First-principles data

| Formula | System | Method | Lattice constant c [angstrom] | Density [g/cc] | Mean NN distance [angstrom] | d_min(N–first shell) [angstrom] | Distance from N to its farthest first-shell neighbor [angstrom] | Strain along the (10-10) plane normal [%] | measured |
|---|---|---|---|---|---|---|---|---|---|
| alpha-Ge3N4 | under biaxial strain of -1% in the (10-10) plane | PBEsol | 5.892 | 5.278 | 1.828 | 1.819 | 1.849 | 0.743 | unstrained Ge3N4 (α, P31c): a = 8.196, c = 5.93 Å, density 5.25 g/cm³ |